* baddeleyite (zirconium(IV) oxide), Ti_Zr, charge -1, spin 1/2, about C1 symmetry, nucleus: Zr with 7 O at 2.08 to 2.27 Å, 3.45 Å from the atom with the most spin: HSE06 (remark: hardly checked against measurements for such a metal; the isotropic part lacks core polarization) Zr-91 spin-dipolar hyperfine constant A_dip (A∥ = A_iso + 2A_dip) 0.18 MHz